Within HSE06 on r2SCAN+rVV10 geometries, a freestanding (011)-oriented ZrO2 thin film 8 cation layers thick, cut from the ferroelectric orthorhombic Pca2_1 phase (polar axis: c, substitution: O → NH, number per face per cell: 1, cell area: 38 Å², face labels: by as-cut polarization) (remark: not checked against measurements; the film left that phase as it relaxed, and what it became depends on the search; rough, as the bare film leaves this phase) is found to have an energy change from the bare film (per O replaced by NH, taking up NH3 and giving off H2O, negative if favorable) of 1.175 eV.